Simulation summary

Task: estimate the transition-state theory on r²SCAN+rVV10 with PBEsol's prefactor result for an isolated Hf atom adsorbed at the B-type ledge of Rh(111) (triangular microfacet geometry) (remark: this method missed its lab check on barriers; the slab's magnetism may be an artefact).
Answer: per-path rate constant for interlayer hopping down the step at 25 °C 1.7e-07 s⁻¹, per-path rate constant for interlayer hopping down the step at 100 °C 0.0011 s⁻¹, per-path rate constant for interlayer hopping down the step at 250 °C 26 s⁻¹ and per-path rate constant for interlayer hopping down the step at 400 °C 6600 s⁻¹